Computed values

Calculations on AgAuF₅ in No. 15 with r2SCAN+rVV10 yield an Au-site V_zz of -17.1 ×10²¹ V/m², a η of the EFG at Au of 0.21, a magnitude of the Au quadrupole coupling constant of 226 MHz and a position of the highest-frequency peak in the gold NQR spectrum of 114 MHz.
Calculations on La₈PdAu₂ in No. 12 with DFT-r2SCAN yield a magnitude of the Au quadrupole coupling constant of 299 MHz and a position of the highest-frequency peak in the gold NQR spectrum of 153 MHz.
Calculations on MoCoNi₂ in No. 119 with r2SCAN + spin-orbit coupling yield a magnetocrystalline anisotropy K of -0.69 MJ/m³ and a MAE of -0.20 meV per magnetic atom.
Calculations on InAlCr₂O₆ in No. 146 with r2SCAN + spin-orbit coupling yield a magnetocrystalline anisotropy K of 0.020 MJ/m³ and a MAE of 0.0062 meV per magnetic atom.
Calculations on CuIn₂AsTe₂ in No. 119 with GW (G0W0@HSE06) yield a calculated bandgap energy of 0.78 eV.
With r2SCAN+rVV10 with HSE06 band edges, we obtain for the orthorhombic magnesium silicon nitride (010)/trigonal silica(101̄0) interface a VBM of MgSiN₂ relative to SiO₂ of 2.73 eV and a CBM of MgSiN₂ relative to SiO₂ of 0.45 eV.
Calculations on CeHf3O8 in P1 with GW (G0W0@r2SCAN) yield a calculated direct band gap of 3.83 eV, a Z factor at the valence band edge of 0.75, a quasi-particle pole strength at the conduction band bottom of 0.59, a calculated E_g^SOC of 3.68 eV and a calculated SOC-corrected minimum direct gap of 3.70 eV.
With DFT-r2SCAN, we obtain for NpIrAl₄Si₂ in No. 123 a Si-site V_zz of -0.40 ×10²¹ V/m².
With DFT-r2SCAN, we obtain for GdPt₂In in No. 194 a Pt-site V_zz of -11.5 ×10²¹ V/m² and a η of the EFG at Pt of 0.00.
Calculations on electrons in CsNaSe in P4/nmm with HSE06 + spin-orbit coupling yield an absolute Seebeck coefficient S(T = 600 K) at doping level N = 1e+18 cm⁻³ of -410 μV/K, an absolute Seebeck coefficient S(T = 600 K) at doping level N = 1e+19 cm⁻³ of -219 μV/K and an absolute Seebeck coefficient S(T = 600 K) at doping level N = 1e+20 cm⁻³ of -78 μV/K.
Calculations on Ga on AlGaN2(0001) with DFT-r2SCAN yield a γ_int of 0.98 J/m².
With r2SCAN with HSE06 band edges, we obtain for Cl replacing O in ordered In₀.₅Ga₁.₅O₃ in No. 8 (2a site (0.31, 0, 0.41), most favorable growth conditions for the defect) (remark: further charges may be stable; The perfect crystal gains by a distortion that a defect or a carrier set off in another calculation, so it is probably unstable at 0 K, and these numbers are for the undistorted form) a formation energy ΔE_f with the Fermi level at the center of the bandgap of 0.45 eV.